Calculated properties

crystal & symmetry & case & method & remark & result \\
\hline
4H-silicon carbide & P6₃mc & chlorine–scandium defect pair (ClC–ScSi), 4H polytype, charge +1, spin 1/2, on the quasi-cubic site of C and the quasi-cubic site of Si, about Cs symmetry, nucleus: Cl with 3 Si at 2.24 to 2.53 Å and 1 Sc at 2.49 Å, part of the defect, 2.53 Å from the atom with the most spin & DFT-HSE06 & the isotropic part lacks core polarization; in a test radical the isotropic part was over 25% off the all-electron value & isotropic ³⁵Cl hyperfine coupling a 81.3 MHz; axial ³⁵Cl hyperfine coupling b (A∥ = a + 2b) 1.53 MHz \\
amorphous In-Ga-Zn oxide (In:Ga:Zn = 3:1:1) & - & In atom (with a share of the trapped electrons; neighbours O at 2.15, 2.18, 2.23, 2.53 and 2.65 Å; nearest metal Zn at 3.13 Å; 1.75 Å from the defect) at an O vacancy (charge 0; the missing O was bonded to 2 In and 2 Zn; nearest metals In at 1.6 Å, In at 1.8 Å, Zn at 2.3 Å, Zn at 2.5 Å and Zn at 3.2 Å) & HSE06 ΔSCF on r2SCAN geometries & not checked against measurements; a learned potential made the glass; includes a lasting rearrangement of the glass & core-level In 3d binding-energy shift (relative to its element's mean in the defect-free film) -0.11 eV \\
hexagonal Os (osmium) & P6₃/mmc & Sb replacing Os at the I2 fault, (0001) plane, & DFT-r2SCAN & this method missed its lab check; the reference site may not be converged & change in the fault energy per 1% of sites (estimated for a dilute random solution) -54.2 mJ/m² \\
6-layer MoS₂ in the AbA–BcB–CaC–AbA–CaC–BcB stacking order (bottom to top) & - & stacking sequence read from the bottom up, capital letters denote anions & r2SCAN+rVV10 & not checked against measurements & theoretical band gap 1.00 eV \\